Q: What does LDA give for polar o-HfO2 with 12.5% of the cations replaced by Sm and 3.12% of the O sites left vacant as compensation (zero external stress, one Hf28Sm4O62 SQS supercell, one domain, index 1 for the long axis and 3 for the polar axis, pointing along P relative to fluorite) (remark: not checked against measurements)?
A: The elastic stiffness coefficient c44 (Voigt notation) is 77 GPa, the elastic stiffness coefficient c55 (Voigt notation) is 64 GPa and the elastic stiffness coefficient c66 (Voigt notation) is 104 GPa.

Task: estimate the PBE0-D3(BJ) on r2SCAN+rVV10 geometries result for the reaction Nb-O + H2O → Nb-OH + H-O of one molecule with one Nb-O bond in Nb2O5 (amorphous) (single site chosen for a low-energy TS and product: bond length 1.86 Å, Nb under attack bound to 5 O, departing O bound to 2 Nb with a bond angle of 110°) (remark: barely checked against measurements; a learned potential made the glass; other bonds change too; probably about 0.2 eV too low, to judge by coupled cluster on molecules; the search is unsure in glasses with a metal; the attacked bond doesn't fully break; counted from a lower form of the glass).
Answer: transition state energy ETS (referenced to the free gas and pristine glass) -0.23 eV

Q: What does r2SCAN+rVV10//rev-vdW-DF2 give for the reaction AlH2(Me-amd)* → AlH2* + Me-amd* on Cu(111) (Me-amd: N,N'-dimethylacetamidinate) (remark: the same calculation in rev-vdW-DF2 missed its lab check; DFT didn't follow the whole path; a reactant or product has no intact minimum)?
A: The transition-state energy relative to the gas-phase reactant is -1.08 eV.

Task: estimate the TASK result for a Si vacancy near the interface of pseudomorphic Si0.75Ge0.25 on Si(001) (3.4 Å into the Si0.75Ge0.25 from interface 1, at a site bonded to 4 Si) (remark: one site in one model; a metastable level in HSE06; a nearby site is lower; a lower state of another sort isn't counted; the same calculation in HSE06 missed its lab check).
Answer: energy of the 0/-1 transition level relative to the valence-band edge of Si0.75Ge0.25 0.53 eV

Task: estimate the r2SCAN+rVV10 result for (0001)-oriented wurtzite Zn0.67Mg0.33O between short-circuited niobium-terminated NbN(111) electrodes (8 cation planes thick, ordered alloy with zigzag chains of the rarer cation, rock-salt NbN strained to fit the film, single domain, at the interface that the polarization points away from) (remark: not checked against measurements; an interface reacted).
Answer: film–electrode spacing, measured from the outermost cations to the first electrode plane 2.48 Å, vertical buckling in the electrode's terminating layer at the interface 0.20 Å, Bader charge summed over the near half of the electrode, per interface area 7.56 e/nm², mean Bader charge q_Bader of the film's outermost O -1.36 e and maximum height of the film's O atoms above its outermost cation plane 1.70 Å

Task: estimate the rev-vdW-DF2 result for the reaction AlCl2F(a) → AlClF(a) + Cl(a) on Al-terminated γ-TiAl(110) (remark: this method puts whole depositions too far uphill).
Answer: reaction energy for separately adsorbed reactants and products 0.26 eV

Task: estimate the r²SCAN result for an O atom (bonded to 3 In and 1 Ga at 1.88 to 2.31 Å) in InGaZnO4 (amorphous, quench rate = 3 K/ps) (pristine structure from quench run 5) (remark: such values missed their lab check; a learned potential made the glass).
Answer: ¹⁷O QCC (C_Q) 2.79 MHz and electric-field-gradient (EFG) asymmetry η 0.71

Q: What does harmonic transition-state theory on rev-vdW-DF2 give for bond cleavage in (CH3)3CN* yielding CH3C(CH3)N* and CH3* on a hexagonal MoSi2(10-11) surface terminated by Si atoms (remark: this method missed its lab check on barriers)?
A: The decadic logarithm of the forward rate coefficient in s⁻¹ at 200 °C is -7.2, the decadic logarithm of the forward rate coefficient in s⁻¹ at 300 °C is -3.6, the decadic logarithm of the forward rate coefficient in s⁻¹ at 400 °C is -1.0 and the log10(k_rev/s⁻¹) at 300 °C, per site at unit coverages is -7.9.

Q: What does scalar-relativistic LDA give for a two-atom system of uncharged W and Ir in free space (head-on impact, CM-frame energies, lowest electronic state obtained) (remark: not checked against measurements; lacks spin-orbit coupling, which matters here)?
A: The closest-approach distance at 1 eV is 1.658 Å, the closest-approach distance at 3 eV is 1.626 Å, the closest-approach distance at 10 eV is 1.540 Å, the closest-approach distance at 30 eV is 1.403 Å and the closest-approach distance at 100 eV is 1.198 Å.

Task: estimate the detailed balance with unit sticking on rev-vdW-DF2 result for SiH3OCH3 adsorbed on Si-terminated NbSi2(10-12) (remark: this method missed its lab check on binding energies; some starts fell apart, so it may be short-lived).
Answer: log10(k_des/s⁻¹) at 200 °C 5.9, log10(k_des/s⁻¹) at 300 °C 8.1 and log10(k_des/s⁻¹) at 400 °C 9.5

Task: estimate the HSE06+rVV10 on r2SCAN+rVV10 geometries result for Ta adatom on free-standing 1L 1H-WSe2 with one V_W point defect (deposited from above, final relaxed position, 80 atoms in the periodic sheet) (remark: the spin state depends on the k-mesh).
Answer: ε_HOMO relative to E_vac on the atom's side -5.55 eV and LUMO energy relative to the vacuum level on the atom's side -5.27 eV

Q: What does HSE06-D3(BJ)//r2SCAN+rVV10 give for bis(cyclopentadienyl)ruthenium adsorbed on amorphous Ta2O5 film surface with an areal OH density of 4.7/nm² (1.27 nm² periodic slab model) (remark: not checked against measurements; one patch of a glass that a learned potential made; the slab has a lower form)?
A: The molecular ΔE_ads (negative for binding) is -1.32 eV.

Task: estimate the a collision-limit estimate on r2SCAN-D4//PBE0-D3(BJ) result for the gas-phase reaction SiI(OMe)3 → SiI(OMe)2 + OMe (remark: not checked against measurements).
Answer: common logarithm of an upper bound on the high-pressure-limit rate constant in s⁻¹ at 200 °C -30.8, common logarithm of an upper bound on the high-pressure-limit rate constant in s⁻¹ at 300 °C -22.0 and common logarithm of an upper bound on the high-pressure-limit rate constant in s⁻¹ at 400 °C -15.8

Task: estimate the HSE06-D3(BJ)//r2SCAN+rVV10 result for the reaction O-H* + Hf(MeCp)2Me2 → O-Hf(MeCp)2Me* + CH4 (Hf(MeCp)2Me2 = dimethylbis(methylcyclopentadienyl)hafnium) at a full inhibitor layer of bis(dimethylamino)dimethylsilane (bound by SiMe2(NMe2)2 + H* → SiC4H12N* + C2H7N; 1.7 per nm²) on amorphous HfO2 film surface with an areal OH density of 6.7/nm² (1.19 nm² periodic slab model) (remark: not checked against measurements; crowded by its periodic images; one patch of a glass that a learned potential made).
Answer: energy barrier with respect to the adsorbed state 1.78 eV

Task: estimate the rev-vdW-DF2 result for the reaction O2* → 2 O* on Ru/Si-terminated CsCl-type RuSi(110) (remark: not checked against measurements).
Answer: reaction energy for separately adsorbed reactants and products -3.71 eV

Q: What does HSE06 give for osmium incorporated on the silicon sublattice in β-silicon nitride (most stable geometry for each charge state) (remark: the supercell may bias an open shell's anisotropy; not checked against measurements)?
A: The change in formation energy per unit tensile biaxial strain in the (001) plane for charge state -1 with the Fermi level at the valence band maximum is -176 meV/%, the strain sensitivity of the defect formation energy under [100] uniaxial tensile stress, signed minimum over orientations (q = -1, Fermi level at VBM) is -198 meV/% and the maximum strain derivative of the defect formation energy over orientations, uniaxial tension along [100], charge state -1, Fermi level at the VBM is 28 meV/%.

Task: estimate the B2GP-PLYP-D3(BJ)//ωB97X-D3(BJ) result for gaseous CF3COF (name: trifluoroacetyl fluoride).
Answer: ionisation energy (vertical) 13.11 eV, adiabatic IP 12.28 eV and EA_adiab 0.51 eV

Task: estimate the ωB97M-V//PBE0-D3(BJ) result for the gas-phase reaction MoO2Cl2 + SiH4 → MoO2HCl + SiH3Cl (remark: not checked against measurements).
Answer: reaction enthalpy at 298 K 38.8 kJ/mol, reaction free energy at 298 K and 1 bar 32 kJ/mol, reaction free energy at 500 K and 1 bar 27 kJ/mol and reaction free energy at 700 K and 1 bar 22 kJ/mol

Task: estimate the r2SCAN with HSE06 band edges result for a phosphorus interstitial in yttrium aluminum garnet (Y3Al5O12) (remark: a lower state may be missing; an unsure finite-size correction; the host's gap may be too narrow).
Answer: (3+/5+) level relative to the valence band maximum 2.12 eV, (3+/5+) level's depth below the conduction band minimum 4.14 eV, (+/3+) level relative to the valence band maximum 3.95 eV and (+/3+) level's depth below the conduction band minimum 2.30 eV

Task: estimate the LC-ωPBE-D3(BJ)/SMD//B3LYP-D4 result for the aqueous oxidation of the Si-Si bond of Si(SiH3)F2-SiH3 (a cluster model of silicon) by Br2 (3 further explicit waters, etchant at 1 mol/L, one-step oxidation) (remark: this method missed its lab check; the change with temperature is unreliable).
Answer: log10 of the reaction rate per bond in 1/s from the Eyring equation at 80 °C with 1 M etchant -0.6

Task: estimate the binary-encounter-Bethe (BEB) theory on Hartree-Fock orbitals with an ωB97M-V threshold result for gaseous TiMe4 (name: tetramethyltitanium) (remark: not checked against measurements; Hartree-Fock's electronic state may differ from DFT's).
Answer: Maxwellian-averaged ionization rate coefficient at an electron temperature of 2 eV 4.9e-16 m³/s, Maxwellian-averaged ionization rate coefficient at an electron temperature of 3 eV 3.8e-15 m³/s, Maxwellian-averaged ionization rate coefficient at an electron temperature of 5 eV 2.4e-14 m³/s and Maxwellian-averaged ionization rate coefficient at an electron temperature of 10 eV 1.2e-13 m³/s

Q: What does scalar-relativistic r2SCAN give for a two-atom system of uncharged He and Ta in free space (lowest state found, E_int/Vnn, with Vnn the nuclear repulsion energy) (remark: not checked against measurements; lacks spin-orbit coupling, which matters here)?
A: The screening function at an interatomic distance of 3.25 Å is 8.12e-05.

Q: What does r2SCAN+rVV10 give for HF-exposed fluorinated α-Al2O3(0001) (starting surface 15.3 bridging F/nm², HF uptake 1.5 per nm²) (in-plane supercell area: 1.37 nm2) (remark: a rebuilt layer, which a real surface needn't reach; from a provisional projection)?
A: The ICOHP_avg of unbroken back bonds to F and O (pre-modification, surface Al that bonds to 1 added F) is -4.71 eV and the post-modification mean ICOHP of intact back-bonds to F and O at surface Al sites with 1 added F is -5.05 eV.

Q: What does scalar-relativistic ωB97M-V give for a two-atom system of uncharged K and Sb in free space (head-on impact, CM-frame energies, lowest electronic state obtained) (remark: not checked against measurements)?
A: The closest-approach distance at 1000 eV is 0.601 Å and the closest-approach distance at 3000 eV is 0.4072 Å.